At the TASK level, Ga substituting for As near the pseudomorphic In0.5Ga0.5As/InP(001) interface (6.7 Å into In0.5Ga0.5As from interface no. 1, site having 2 Ga and 2 In atoms as bonding partners) (remark: one site in one model; shallow levels aren't counted) shows a stable charge with the Fermi level at the VBM of In0.5Ga0.5As of 0.00 e and a stable charge with the Fermi level at the CBM of In0.5Ga0.5As of -2 e.